Simulation summary

## Y2Ga2Al (P4/mbm, no. 127)
DFT-r2SCAN results
field gradient Vzz (Y): -5.70 ×10²¹ V/m²
field gradient's asymmetry (Y): 0.65
field gradient Vzz (Ga): -7.74 ×10²¹ V/m²
field gradient's asymmetry (Ga): 0.61
quadrupole coupling size (Ga): 32.0 MHz
highest NQR line (Ga): 16.9 MHz

## CsCoS2 (C2/m)
r2SCAN+rVV10 results
electron mass (along b): 2.0 m_e
electron mass (at 4° from c): 3.0 m_e
electron mass (at 4° from the normal to the bc plane): 11 m_e

## Zr3Pd3ZnIn2 (Amm2, no. 38)
DFT-r2SCAN results
reflectance (450 nm): 51 %
reflectance (550 nm): 57 %
reflectance (633 nm): 56 %
reflectance (650 nm): 56 %

## dolomite-type MnSn(BO3)2
r2SCAN+U results
field gradient Vzz (Mn): -2.05 ×10²¹ V/m²
field gradient's asymmetry (Mn): 0.00
quadrupole coupling size (Mn): 16.4 MHz
highest NQR line (Mn): 4.91 MHz
field gradient Vzz (Sn): -1.73 ×10²¹ V/m²
field gradient's asymmetry (Sn): 0.00

## CsMg2Zn2P3 (P-4m2, no. 115)
DFT-r2SCAN results
quadrupole coupling size (Mg): 7.11 MHz
highest NQR line (Mg): 2.05 MHz
field gradient Vzz (Zn): -7.80 ×10²¹ V/m²
field gradient's asymmetry (Zn): 0.25
quadrupole coupling size (Zn): 23.0 MHz
highest NQR line (Zn): 6.81 MHz

## Ca2NbVO6 (P21/c)
r2SCAN+U results
mean electron mass: 1.20 m_e

## Nb2RuPtSn2 (I-42d)
DFT-r2SCAN results
bulk modulus: 173 GPa

## iron thioaluminate (Fd-3m, no. 227)
DFT-r2SCAN results
largest spin moment within a sphere: 3.27 μB

## Hf2ZrCu4Si4 (Immm, no. 71)
DFT-r2SCAN results
electrons per atom (filled shells, Hf 5d): 3.3
band centre from the Fermi level (filled shells, Hf 5d): -3.29 eV
electrons per atom (filled shells, Zr 4d): 3.3
band centre from the Fermi level (filled shells, Zr 4d): -2.65 eV
electrons per atom (filled shells, Cu 3d): 9.7
band centre from the Fermi level (filled shells, Cu 3d): -4.38 eV

## Ba3Ag2Si2 (C2/m, no. 12)
DFT-r2SCAN results
elastic constant (C46): 2.2 GPa

## Sr2NbMoO6 (P21/c)
r2SCAN+U results
energy of formation: -3.03 eV/atom

## Cs2KNp3S8 (R3m, no. 160)
r2SCAN+rVV10 results
mean Bader basin volume (Cs): 39.4 Å³
mean Bader basin volume (K): 23.6 Å³
mean Bader basin volume (Np): 19.3 Å³
mean Bader basin volume (S): 34.7 Å³

## C2H10Cl2N2 (P2_1/c, no. 14)
r2SCAN+rVV10 results
elastic constant (C44): 9.7 GPa
elastic constant (C55): 5.9 GPa
elastic constant (C66): 10.0 GPa
elastic constant (C15): -0.5 GPa
elastic constant (C25): -1.5 GPa
elastic constant (C35): 2.0 GPa

## Na5Nd4Ge4O16F (I-4, no. 82)
DFT-r2SCAN results
shear modulus: 39.6 GPa
Young's modulus: 104 GPa
Poisson ratio: 0.31
density: 5.06 g/cm³
hydrostatic bulk modulus: 92.2 GPa
universal anisotropy index: 0.09

## HfZrCu2Ga2 (P-6m2, no. 187)
DFT-r2SCAN results
field gradient Vzz (Hf): -14.4 ×10²¹ V/m²
field gradient's asymmetry (Hf): 0.00
quadrupole coupling size (Hf): 1173 MHz
highest NQR line (Hf): 251 MHz
field gradient Vzz (Zr): -8.84 ×10²¹ V/m²
field gradient's asymmetry (Zr): 0.00

## Ti2Ni3Pd3 (Pmmm, no. 47)
DFT-r2SCAN results
colour CIELAB (L*): 85
colour CIELAB (a*): -1
colour CIELAB (b*): -1
colour CIELAB (C*): 1